InGaAlP3 (space group Cc), (010) surface, d_slab = 11.9 Å by WC (remark: doubtful: it includes the strain energy of another functional's geometry) => surface energy per unit area 0.91 J/m^2
Pd6CuAl2 (space group Fmmm), (100) surface, d_slab = 6.0 Å by DFT-r2SCAN => nearest-neighbor distance averaged over all atoms 2.511 angstrom, slab thickness between the outermost nuclei 4.148 angstrom, shortest interatomic distance d_min 2.480 angstrom